Computed values

formula, system, functional, remark, O–H bond length [Å], O–Si bond length [Å], bond length between surface O and adsorbate Ga [Å], r(H···O) as hydrogen-bond donor [Å]
"hydroxylated α-cristobalite SiO2(101) (single silanols, 4.9 OH/nm²)", "surface O atom (bonded to H and Si, and to Ga of the adsorbate; donating an H bond to O; 0.1 Å below the adsorbate-free surface's top heavy atom) beside the adsorbed product of the step O-H* + GaEt3 → O-GaEt2* + C2H6, coverage 0.61 per nm²", r2SCAN+rVV10, the product may have lower forms, 0.97, 1.66, 2.25, 2.23